Simulation summary

At the r²SCAN level, silver copper sulfide (AgCuS) (space group Cmcm, No. 63) shows a volumetric mass density of 6.14 g/cm3, an E$_{hull}$ (compound itself excluded from the hull) of 17 meV per atom and an E$_{coh}$ per atom of 3.42 eV/atom. Experimentally, it has a density of 6.26 g/cm³ (stromeyerite, from X-ray cell).
According to r²SCAN, Co$_3$Sn$_4$Th$_3$ (space group I-43d, No. 220) has a mean atomic volume of 23 A^3/atom.
At the r²SCAN level, NaSc9N9 (space group P4/mmm) shows a formation enthalpy of -2.0 eV/atom.
At the r²SCAN+U level, SrNd2Co2Si3O12 (space group I41/acd) shows a G of 75 GPa and an elastic modulus (E) of 193 GPa.